Calculated properties

formula; symmetry; case; functional; remark; result
aqueous [Ba(C2H4NO2)(H2O)8]⁺; -; "tricapped trigonal prismatic, singlet, ligand bound by 1 carboxyl O; ligand, in any protonation state: glycinate"; B3LYP-D4/C-PCM with 12 explicit outer waters; -; "average Ba–O(carboxyl) bond length 2.855 Å; average Ba–OH₂ bond length 2.900 Å; number of solute–H···OH₂ hydrogen bonds to the outer waters 11; number of hydrogen bonds donated to the solute by outer-shell water molecules 6"
bixbyite In2O3; Ia-3; vacancy of O, charge 0, atom: In with 5 O at 2.12 to 2.24 Å, 2.1 Å from the defect; PBEsol ΔSCF on r²SCAN geometries; "such values missed their lab check, which had only other elements; this charge is never the stable one in HSE06; less sure, as charge may have moved towards the hole"; "In 3d binding energy shift with respect to the corresponding site in the pristine bulk -0.10 eV; In 3d core-level binding energy shift relative to the average over In sites in the perfect crystal -0.09 eV"
the aqueous equilibrium [WO3(OH)]⁻ ⇌ [WO4]²⁻ + H⁺; -; -; ωB97M-V/C-PCM//B3LYP-D4 with no outer waters and a literature proton hydration energy; the same calculation in ωB97M-V/SMD missed its lab check; acid ionization constant (pK_a) at 25 °C 11.6
the reaction I2* → 2 I* on Si-terminated tetragonal WSi2(112); -; -; harmonic transition-state theory on rev-vdW-DF2; "this method missed its lab check on barriers; the saddle is mainly another motion than the bond's breaking"; "log10 of the forward rate coefficient in s⁻¹ at 200 °C 11.8; log10 of the forward rate coefficient in s⁻¹ at 300 °C 11.8; log10 of the forward rate coefficient in s⁻¹ at 400 °C 11.9; log10 k_b (s⁻¹ per site, unit coverages) at 300 °C -5.8; log10 of the reactive sticking coefficient at 300 °C 0.0"
4H-SiC; -; nearest-neighbor O_i–B_Si pair, 4H polytype, charge 0, spin 1/2, on the hexagonal site of Si, about C1 symmetry, nucleus: C with 1 O at 1.44 Å and 3 Si at 1.86 to 1.88 Å, 3.62 Å from the atom with the most spin; r²SCAN on HSE06 geometries; -; atomic spin population (Voronoi partitioning) 0.025 electrons
CaF2; Fm-3m; C1 fluorite lattice, fully relaxed shear along [100] on the (001) plane; r²SCAN; past the first instability in r2SCAN; "τ_true(γ = 24.5%) 8.36 GPa; τ_true(γ = 28%) 9.31 GPa; τ_true(γ = 31.5%) 10.1 GPa; τ_true(γ = 35%) 10.7 GPa; τ_true(γ = 38.5%) 11.0 GPa; τ_true(γ = 42%) 11.1 GPa"
gas-phase reaction IrI4 → IrI3 + I; -; -; ωB97M(2)//PBE0-D3(BJ); "not checked against measurements; a ground state's spin is unsure"; bond dissociation enthalpy (BDE) at 298 K 171.3 kJ/mol
CoSi; P213; hop of a host Co atom into an adjacent Co vacancy, jump vector (0.21, -0.29, 0.5) in fractional coordinates, jump length 2.7 Å; r²SCAN; not checked against measurements; forward hop barrier 3.40 eV